Simulation summary

Within r2SCAN+rVV10, a neutral Ta vacancy (site 1 of 2) in C5Nb2Ta3 [Immm, No. 71] (simulation box of 50 atoms) is found to have a density of electronic states g(E) within roughly 0.4 eV on either side of the Fermi level of 0.288 states/eV per atom. Within r2SCAN, a neutral Ti vacancy in Ti2Mo8Ge3Si3 [P1] (32-atom cell) is found to have an average outward breathing displacement of the defect's nearest neighbours of -0.056 angstrom and a largest atomic shift in the host crystal of 0.222 angstrom. Within r2SCAN, As substituting for Se (site 4 of 6) in a sheet of PdZrWSe6 (1 in 18) is found to have a density of electronic states g(E) within roughly 0.4 eV on either side of the Fermi level of 0.255 states/eV per atom. Within SCAN, Ta4Ni3PtSi4 [P-43m] (remark: doubtful: it includes the strain energy of another functional's geometry) is found to have an excess enthalpy over a mechanical mixture of F-43m TaPtSi and F-43m TaNiSi of -6.365 meV atom⁻¹.